First-principles data

When La₄N₃F (Cmmm) is calculated with r2SCAN+rVV10, the calculated density is 7.08 g cm⁻³, the decomposition energy (negative if stable) is 17 meV per atom, the cohesive energy is 6.02 eV atom⁻¹ and the Fermi-level density of states is 0.32 per eV per atom.
When Zr4N (Cmce) is calculated with r2SCAN meta-GGA, the calculated density is 6.44 g cm⁻³, the decomposition energy (negative if stable) is -2 meV per atom, the cohesive energy is 6.34 eV atom⁻¹ and the Fermi-level density of states is 0.55 per eV per atom.
We ran r2SCAN meta-GGA on Rb₅NdO₄ (Pbca) and found that its calculated density is 4.11 g cm⁻³ and its decomposition energy (negative if stable) is 8 meV per atom.
We ran r2SCAN meta-GGA on La₁₀MgTi₇O₃₀ (P3) and found that its calculated density is 6.23 g cm⁻³, its decomposition energy (negative if stable) is 16 meV per atom and its cohesive energy is 6.93 eV atom⁻¹.
We ran r2SCAN meta-GGA on Mg2CdS3 (Fdd2) and found that its calculated density is 3.04 g cm⁻³, its decomposition energy (negative if stable) is 19 meV per atom and its cohesive energy is 3.59 eV atom⁻¹.
When Hf3IrN (Cmcm) is calculated with r2SCAN meta-GGA, the calculated density is 15.10 g cm⁻³, the decomposition energy (negative if stable) is -8 meV per atom, the cohesive energy is 7.51 eV atom⁻¹ and the Fermi-level density of states is 0.38 per eV per atom.
We ran r2SCAN+rVV10 on CaLa₂Bi₂ (I4/mmm) and found that its calculated density is 7.06 g cm⁻³, its decomposition energy (negative if stable) is 39 meV per atom, its cohesive energy is 4.20 eV atom⁻¹ and its Fermi-level density of states is 0.53 per eV per atom.
We ran r2SCAN meta-GGA on Zr₈O₃N₂ (C2/m) and found that its calculated density is 6.93 g cm⁻³, its decomposition energy (negative if stable) is 56 meV per atom, its cohesive energy is 6.83 eV atom⁻¹ and its Fermi-level density of states is 0.30 per eV per atom.
When Ni₂PdP (Cmcm) is calculated with r2SCAN meta-GGA, the calculated density is 8.94 g cm⁻³, the decomposition energy (negative if stable) is -25 meV per atom, the cohesive energy is 4.68 eV atom⁻¹ and the Fermi-level density of states is 0.41 per eV per atom.
When Ag₄TeSe₅ (P1̄) is calculated with r2SCAN+rVV10, the calculated density is 6.57 g cm⁻³, the decomposition energy (negative if stable) is 54 meV per atom and the cohesive energy is 2.91 eV atom⁻¹.
When Bi₃TeS₆ (P2₁/m) is calculated with r2SCAN+rVV10, the calculated density is 6.08 g cm⁻³, the decomposition energy (negative if stable) is 24 meV per atom, the cohesive energy is 3.18 eV atom⁻¹ and the Fermi-level density of states is 0.12 per eV per atom.
We ran r2SCAN+rVV10 on Sr₂GaNbO₆ (I4/m) and found that its calculated density is 5.93 g cm⁻³ and its cohesive energy is 6.13 eV atom⁻¹.
When LiZn3Ga (Cmcm) is calculated with r2SCAN+rVV10, the calculated density is 6.15 g cm⁻³, the decomposition energy (negative if stable) is 38 meV per atom, the cohesive energy is 2.07 eV atom⁻¹ and the Fermi-level density of states is 0.15 per eV per atom.
We ran r2SCAN meta-GGA on NaGeAs (P6₃mc) and found that its calculated density is 4.02 g cm⁻³, its decomposition energy (negative if stable) is 5 meV per atom and its cohesive energy is 2.96 eV atom⁻¹.
We ran r2SCAN meta-GGA on NaSrSb (Pnma) and found that its calculated density is 4.01 g cm⁻³, its decomposition energy (negative if stable) is 7 meV per atom and its cohesive energy is 2.83 eV atom⁻¹.
We ran r2SCAN meta-GGA on Cu₂₄PtTi₃Mo₄Se₃₂ (Cm) and found that its calculated density is 5.62 g cm⁻³, its decomposition energy (negative if stable) is 33 meV per atom and its cohesive energy is 3.84 eV atom⁻¹.
We ran r2SCAN meta-GGA on CoIr₂ (Immm) and found that its calculated density is 18.65 g cm⁻³, its decomposition energy (negative if stable) is 47 meV per atom, its cohesive energy is 6.25 eV atom⁻¹ and its Fermi-level density of states is 1.11 per eV per atom.
We ran r2SCAN meta-GGA on RbTa₃O₈ (P2₁/m) (spin-paired calculation) and found that its calculated density is 6.60 g cm⁻³ and its cohesive energy is 6.86 eV atom⁻¹.
We ran r2SCAN meta-GGA on Cu7Ge (Pmmn) and found that its calculated density is 9.03 g cm⁻³, its decomposition energy (negative if stable) is 14 meV per atom, its cohesive energy is 3.88 eV atom⁻¹ and its Fermi-level density of states is 0.29 per eV per atom.
When CuMg₂InS₄ (I4̄2m) is calculated with r2SCAN meta-GGA, the calculated density is 3.36 g cm⁻³, the decomposition energy (negative if stable) is 28 meV per atom and the cohesive energy is 3.82 eV atom⁻¹.
When YZr2Sn (Cmcm) is calculated with r2SCAN meta-GGA, the calculated density is 6.29 g cm⁻³, the decomposition energy (negative if stable) is -12 meV per atom, the cohesive energy is 5.23 eV atom⁻¹ and the Fermi-level density of states is 0.48 per eV per atom.
We ran DFT (PBEsol) on Tb₅SnTe₄ (I4/m) and found that its calculated density is 8.30 g cm⁻³, its decomposition energy (negative if stable) is 6 meV per atom and its Fermi-level density of states is 0.43 per eV per atom.
When Ta2GaC MAX phase (P63/mmc) is calculated with DFT (PBEsol), the calculated density is 13.17 g cm⁻³, the decomposition energy (negative if stable) is -22 meV per atom and the Fermi-level density of states is 0.39 per eV per atom. In experiments on it, the density is 13.01 g/cm³ (X-ray diffraction).
We ran r2SCAN meta-GGA on Ti₆NiC₄ (C2/m) and found that its calculated density is 4.86 g cm⁻³, its decomposition energy (negative if stable) is 152 meV per atom, its cohesive energy is 6.46 eV atom⁻¹ and its Fermi-level density of states is 0.57 per eV per atom.